At the HSE06 on r2SCAN geometries level, the O atom (of those within 4 Å) whose 1s level changes most at an O vacancy holding one H (charge -1; with two electrons trapped on metals) in a-InGaZnO4 obtained at a quenching rate of 270 K ps⁻¹ (remark: such values missed their lab check; a learned potential made the glass; most sites may ionize in a larger cell; some sites aren't minima in HSE06; most sites include a lasting rearrangement of the glass; most sites are probably less stable than at charge +1) shows an average magnitude of C_Q = e²qQ/h for ¹⁷O across 22 sites of 4.21 MHz, a 22-site minimum of the magnitude of C_Q = eQV_zz/h for O-17 of 2.19 MHz, a greatest magnitude of C_Q = e²qQ/h for ¹⁷O among 22 sites of 6.23 MHz, a standard deviation (1σ) of the magnitude of the ¹⁷O quadrupolar coupling constant C_Q over 22 sites of 1.18 MHz, an absolute value of C_Q(¹⁷O), averaged over the 3 sites with 1 In + 2 Ga coordination of 4.42 MHz and a size of the quadrupole coupling C_Q of ¹⁷O (mean over the 3 sites where it's bonded to 1 In, 1 Ga and 1 Zn) of 4.50 MHz.